| compound | case | method | remark | result |
|---|---|---|---|---|
| amorphous Si3N4 with 4.3 NH2 and 4.3 NH per nm² | reaction C3H7Cl2Si* + H2O → C3H8Cl2OSi + H* at a full inhibitor layer of trichloro(propyl)silane (bound by Si(nPr)Cl3 + H* → SiC3H7Cl2* + HCl; 2.6 per nm²), 1.16 nm² cell | rev-vdW-DF2//r²SCAN+rVV10 | r2SCAN+rVV10 missed its lab check on layers' densities and losses; a higher saddle may lie on the way; its edge-sharing tetrahedra may be unusually reactive; one patch of a glass that a learned potential made; the slab has a lower form | E_TS − E_IS, with the adsorbed state as initial state (IS) 1.11 eV; apparent barrier (transition state vs. separated reactants) 0.80 eV |
| methylated amorphous SiO2 (a model of SiOCH), with 2.8 Si-CH3 and 1.4 OH per nm², carrying the product of O-H* + Ru(C6H6)(chd) → O-Ru(C6H6)(chd·H)* | reaction Ru(C6H6)(chd·H)* + H2 → Ru(chd·H)(H2)* + C6H6 (with further changes of bonds), 1.45 nm² of surface per supercell | rev-vdW-DF2//r²SCAN+rVV10 | not checked against measurements; a lower path may exist; one patch of a glass that a learned potential made; the slab may have a lower form | E_TS − E_IS, with the adsorbed state as initial state (IS) 1.24 eV; apparent barrier (transition state vs. separated reactants) 1.17 eV |
| bare Si(001)-2×1 surface | reaction AsH3(g) → AsH2* + H* (dissociative adsorption; AsH2 goes to the Si atom and H to the Ge atom) at neighbouring atoms of two dimers in one row (bare Si and bare Ge), slab model with a 2.36 nm² lateral cell | RPBE//r²SCAN+rVV10 | r2SCAN+rVV10 missed its lab check on barriers; a state with two lone dangling bonds may have a lower, spin-polarized form | surface reaction barrier from the adsorbed reactant, E_act 0.42 eV; apparent activation energy (TS relative to the separated reactants) 0.04 eV; reverse activation energy 1.09 eV |
| Si(100)-(2×1):Cl with one Cl per dimer atom | etch step (*Si)2(*SiCl)Si• + CF4(g) → (*Si)2(*SiCl)SiF + CF3(g) (the dangling bond taking F from CF4), simulation box with 1.18 nm² in-plane area | HSE06-D3(BJ)//r²SCAN+rVV10 | this method missed its lab check on barriers; semilocal DFT tends to lower or remove radicals' barriers | E(TS) − E(adsorbed reactants) 1.43 eV; E(TS) − E(separated reactants) 1.30 eV; activation energy of the reverse reaction starting from the adsorbed products 1.51 eV; effective activation energy E_a,eff (largest rise from any state to any subsequent state, desorption included) 1.43 eV |